Calculated properties

With HSE, we obtain for BaSrCaWO6 in Cm, #8 a formation enthalpy of -2.84 eV atom⁻¹.
With SevenNet-0 (machine-learned potential), we obtain for HfV3Ga2N2 in P3m1, #156 a formation enthalpy of -0.84 eV atom⁻¹.
Calculations on Al3As2Bi in P3m1, #156 with r²SCAN yield a formation enthalpy of -0.35 eV atom⁻¹.
Calculations on MgAs2O6 in P-31m, #162 with rev-vdW-DF2 yield a formation enthalpy of -1.77 eV atom⁻¹.